Computed values

Within HSE06@PBE, PbSiC2(11-20) surface in P63mc (t_film = 6.8 Å) is found to have a calculated Eg^dir of 0.943 eV. Sc2AlN3(110) surface in I4/mmm (t_film = 6.6 Å) was studied in r²SCANh, where its calculated Eg^dir equals 1.956 eV. Within HSE06, rutile TiO2 in P42/mnm is found to have a calculated Eg^dir of 3.265 eV. Measurements on it find a smallest direct gap of 3.2 eV (rutile). NaKCl2 in R-3m was studied in HSE06@PBE, where its calculated Eg^dir equals 6.234 eV.